crystal; symmetry; system; functional; remark; result
diamond-cubic Ge; Fd-3m; Sn on Ge's site next to interstitial H, net spin 0 μB at charge +1 and 1 μB at charge 0, in a metastable form at charge 0; HISS; "one charge is never the lowest (negative U); the pair isn't bound at some charges; from an extrapolated curve; such values missed their lab check"; "Franck–Condon relaxation energy in charge state 0 after a vertical transition from charge state +1 0.05 eV; Huang–Rhys factor S for relaxation in charge state 0 from the geometry of charge state +1 3.4"
m-O2Zr; -; Os on the Zr site, total magnetic moment 1 μB for q = -1 and 0 μB for q = -2; r²SCAN; such values missed their lab check; "Franck–Condon relaxation energy in charge state -1 after a vertical transition from charge state -2 1.00 eV; Huang–Rhys factor S for relaxation in charge state -1 from the geometry of charge state -2 32; effective phonon frequency ħΩ for charge state -1 in the -1/-2 configuration coordinate diagram 25 meV; Franck–Condon relaxation energy in charge state -2 after a vertical transition from charge state -1 0.87 eV; Huang–Rhys factor S for relaxation in charge state -2 from the geometry of charge state -1 32; effective phonon frequency ħΩ for charge state -2 in the -1/-2 configuration coordinate diagram 21 meV"
beta-Si3N4; P63/m; S on N's site, on the N site with 3 Si neighbours at a mean 1.74 Å, net spin 1 μB at charge -2 and 0 μB at charge -3, in a metastable form at charge -2; HISS; "it has rearranged away from the named sites; one charge is never the lowest (negative U); such values missed their lab check"; "Franck–Condon relaxation energy in charge state -2 after a vertical transition from charge state -3 1.29 eV; Huang–Rhys factor S for relaxation in charge state -2 from the geometry of charge state -3 37; effective phonon frequency ħΩ for charge state -2 in the -2/-3 configuration coordinate diagram 30 meV; Franck–Condon relaxation energy in charge state -3 after a vertical transition from charge state -2 1.55 eV; Huang–Rhys factor S for relaxation in charge state -3 from the geometry of charge state -2 47; effective phonon frequency ħΩ for charge state -3 in the -2/-3 configuration coordinate diagram 30 meV"
GaInO4Zn; P2/m; P on the O site, cation-ordered structure, O site coordinated by 3 In + 1 Zn, average distance 2.12 Å, total magnetic moment 0 μB for q = +7 and 1 μB for q = +6, metastable configuration for q = +6; HSE; "it has rearranged away from the named sites; one charge is never the lowest (negative U); an unsure charge correction; such values missed their lab check"; "Franck–Condon relaxation energy in charge state +7 after a vertical transition from charge state +6 1.19 eV; Huang–Rhys factor S for relaxation in charge state +7 from the geometry of charge state +6 55; effective phonon frequency ħΩ for charge state +7 in the +7/+6 configuration coordinate diagram 18 meV; effective phonon frequency ħΩ for charge state +6 in the +7/+6 configuration coordinate diagram 16 meV; emission linewidth at 0 K for hole capture by the +6 charge state 0.46 eV"
wurtzite GaN; -; N self-interstitial, total magnetic moment 2 μB for q = +1 and 1 μB for q = 0; DD-r2SCAN; such values missed their lab check; "Franck–Condon relaxation energy in charge state +1 after a vertical transition from charge state 0 1.05 eV; Huang–Rhys factor S for relaxation in charge state +1 from the geometry of charge state 0 28; effective phonon frequency ħΩ for charge state +1 in the +1/0 configuration coordinate diagram 34 meV; Franck–Condon relaxation energy in charge state 0 after a vertical transition from charge state +1 0.89 eV; Huang–Rhys factor S for relaxation in charge state 0 from the geometry of charge state +1 23; effective phonon frequency ħΩ for charge state 0 in the +1/0 configuration coordinate diagram 35 meV"
diamond cubic Si; Fd-3m; Sn on Si's site next to interstitial H, net spin 1 μB at charge 0 and 0 μB at charge -1; r²SCAN; "one charge is never the lowest (negative U); such values missed their lab check"; "Franck–Condon relaxation energy in charge state 0 after a vertical transition from charge state -1 0.08 eV; Huang–Rhys factor S for relaxation in charge state 0 from the geometry of charge state -1 4.5; effective phonon frequency ħΩ for charge state 0 in the 0/-1 configuration coordinate diagram 19 meV; Franck–Condon relaxation energy in charge state -1 after a vertical transition from charge state 0 0.09 eV; Huang–Rhys factor S for relaxation in charge state -1 from the geometry of charge state 0 4.6; effective phonon frequency ħΩ for charge state -1 in the 0/-1 configuration coordinate diagram 19 meV"
α-quartz O2Si; -; Ge on the Si site, total magnetic moment 0 μB for q = 0 and 1 μB for q = -1; HSE; "the same atoms are lower as another defect; from an extrapolated curve; such values missed their lab check"; Franck–Condon relaxation energy in charge state -1 after a vertical transition from charge state 0 2.29 eV
monoclinic HfO2; P21/c; Be on the Hf site, net spin moment: 0 μB for charge 0, 1 μB for charge -1, metastable defect configuration for charge 0; HISS; "it has rearranged away from the named sites; the same atoms are lower as another defect; a lower electronic state was found; one charge is never the lowest (negative U); from an extrapolated curve; such values missed their lab check"; "Franck–Condon relaxation energy in charge state -1 after a vertical transition from charge state 0 4.83 eV; Huang–Rhys factor S for relaxation in charge state -1 from the geometry of charge state 0 150"
4H-CSi; P63mc; complex of the H interstitial and the H interstitial, total magnetic moment 1 μB for q = -1 and 0 μB for q = -2; HSE; "one charge is never the lowest (negative U); the pair isn't bound at some charges; such values missed their lab check"; "Franck–Condon relaxation energy in charge state -1 after a vertical transition from charge state -2 0.60 eV; Huang–Rhys factor S for relaxation in charge state -1 from the geometry of charge state -2 8.7; effective phonon frequency ħΩ for charge state -1 in the -1/-2 configuration coordinate diagram 64 meV; Franck–Condon relaxation energy in charge state -2 after a vertical transition from charge state -1 0.77 eV; Huang–Rhys factor S for relaxation in charge state -2 from the geometry of charge state -1 9.9; effective phonon frequency ħΩ for charge state -2 in the -1/-2 configuration coordinate diagram 74 meV"
α-Al2O3; R-3c; P on O's site, net spin 1 μB at charge +4 and 0 μB at charge +3; HISS; "it has rearranged away from the named sites; an unsure charge correction; such values missed their lab check"; "Franck–Condon relaxation energy in charge state +4 after a vertical transition from charge state +3 1.81 eV; Huang–Rhys factor S for relaxation in charge state +4 from the geometry of charge state +3 35; effective phonon frequency ħΩ for charge state +4 in the +4/+3 configuration coordinate diagram 46 meV; Franck–Condon relaxation energy in charge state +3 after a vertical transition from charge state +4 1.89 eV; Huang–Rhys factor S for relaxation in charge state +3 from the geometry of charge state +4 32; effective phonon frequency ħΩ for charge state +3 in the +4/+3 configuration coordinate diagram 53 meV"
HfO4Zr; Pc; Co on the Hf site, total magnetic moment 4 μB for q = -1 and 3 μB for q = -2; r²SCAN; such values missed their lab check; "Franck–Condon relaxation energy in charge state -1 after a vertical transition from charge state -2 0.84 eV; Huang–Rhys factor S for relaxation in charge state -1 from the geometry of charge state -2 19; effective phonon frequency ħΩ for charge state -1 in the -1/-2 configuration coordinate diagram 35 meV; Franck–Condon relaxation energy in charge state -2 after a vertical transition from charge state -1 1.03 eV; Huang–Rhys factor S for relaxation in charge state -2 from the geometry of charge state -1 24; effective phonon frequency ħΩ for charge state -2 in the -1/-2 configuration coordinate diagram 36 meV"
AlAs4In3; P-43m; Ru interstitial, ordered phase of the alloy; HSE; "a lower state may be missing; unreliable, as a larger cell changes the relaxation energy greatly; this method missed its lab check on levels"; "Franck-Condon shift dFC for capture of a hole by a center of charge 0 0.17 eV; mean phonon energy ħω for hole capture at q = 0 23 meV"
wurtzite OZn; -; Pd on the Zn site, total magnetic moment 2 μB for q = +2 and 3 μB for q = +1; DD-r2SCAN; "a lower electronic state was found; from an extrapolated curve; such values missed their lab check"; Franck–Condon relaxation energy in charge state +2 after a vertical transition from charge state +1 1.52 eV